{"compound": "cubic AlFeHfRh", "space_group": "F-43m", "method": "r²SCAN", "remark": "may be too low, without LO-TO splitting", "highest phonon frequency [cm-1]": 348}
{"compound": "thortveitite (O7Sc2Si2)", "method": "r²SCAN", "highest phonon frequency [cm-1]": 1226, "highest longitudinal phonon frequency at gamma [cm-1]": 1226, "mean phonon frequency [cm-1]": 478, "Debye temperature of the mean phonon frequency [K]": 916, "widest phonon gap [cm-1]": 128, "zero point energy [meV/atom]": 88.8}
{"compound": "demicheleite-(I) (BiIS)", "space_group": "Pnma", "method": "r2SCAN+rVV10", "highest phonon frequency [cm-1]": 299, "highest longitudinal phonon frequency at gamma [cm-1]": 299, "mean phonon frequency [cm-1]": 127, "Debye temperature of the mean phonon frequency [K]": 243, "widest phonon gap [cm-1]": 70, "zero point energy [meV/atom]": 23.6}
{"compound": "ThRh2Si2", "space_group": "I4/mmm", "method": "r²SCAN", "highest phonon frequency [cm-1]": 399, "mean phonon frequency [cm-1]": 211, "Debye temperature of the mean phonon frequency [K]": 404, "widest phonon gap [cm-1]": 81, "zero point energy [meV/atom]": 39.2, "isochoric specific heat at 298 K [J/(g K)]": 0.228}
{"compound": "X1-Lu2O5Si", "method": "r²SCAN", "highest phonon frequency [cm-1]": 1058, "highest longitudinal phonon frequency at gamma [cm-1]": 1052, "mean phonon frequency [cm-1]": 407, "Debye temperature of the mean phonon frequency [K]": 780, "widest phonon gap [cm-1]": 208, "zero point energy [meV/atom]": 75.6}
{"compound": "tetragonal O4PtSn", "space_group": "I41md", "method": "r²SCAN", "highest phonon frequency [cm-1]": 788, "mean phonon frequency [cm-1]": 399, "Debye temperature of the mean phonon frequency [K]": 766, "widest phonon gap [cm-1]": 210, "zero point energy [meV/atom]": 74.2, "isochoric specific heat at 298 K [J/(g K)]": 0.286}
{"compound": "MAX-phase GaNTi2", "method": "r²SCAN", "highest phonon frequency [cm-1]": 615, "mean phonon frequency [cm-1]": 316, "Debye temperature of the mean phonon frequency [K]": 607, "widest phonon gap [cm-1]": 157, "zero point energy [meV/atom]": 58.8, "isochoric specific heat at 298 K [J/(g K)]": 0.449}
{"compound": "B11 AuTi", "method": "r²SCAN", "highest phonon frequency [cm-1]": 287, "mean phonon frequency [cm-1]": 162, "Debye temperature of the mean phonon frequency [K]": 311, "widest phonon gap [cm-1]": 49, "zero point energy [meV/atom]": 30.1, "isochoric specific heat at 298 K [J/(g K)]": 0.192}